DFT results

hydroxylated (101) surface of α-cristobalite SiO₂ with 4.9 single silanol groups nm⁻², etch step (*NH)2(*O)SiF + HF(g) + NH3(g) → (*NH)(*O)SiF2···*NH2 + NH3(g) (HF adding across the Si-N back bond, with NH3 as the proton's relay; NH in place of two of the site's O neighbours), 1.63 nm² cell; transition-state theory on ωB97M-V//r2SCAN+rVV10 (remark: r2SCAN+rVV10 missed its lab check on barriers; a higher saddle may lie on the way; the products lie above the transition state; the saddle covers only a later part of the step); log10 of the rate constant (s⁻¹) from the adsorbed state at 25 °C 3.7; log10 of the rate constant (s⁻¹) from the adsorbed state at 250 °C 7.5; log10 of the rate constant (s⁻¹) from the adsorbed state at 600 °C 9.6